{"compound": "Sc4RhIr3", "space_group": "I4/mmm", "method": "r2SCAN", "shortest Sc–Ir distance [Å]": 2.78, "shortest Sc–Rh distance [Å]": 2.78}
{"compound": "BiFe2Cl8", "space_group": "C2/m", "method": "r2SCAN+U+rVV10", "shortest Fe–Cl distance [Å]": 2.17, "shortest Bi–Cl distance [Å]": 2.72}
{"compound": "Hf4NbIn3", "space_group": "P4/mmm", "method": "r2SCAN", "shortest Hf–Nb distance [Å]": 2.88, "shortest Hf–In distance [Å]": 3.07}
{"compound": "SrHfTeO6", "space_group": "P-31c", "method": "r2SCAN", "shortest Te–O distance [Å]": 1.93, "shortest Hf–O distance [Å]": 2.09, "shortest Sr–O distance [Å]": 2.56}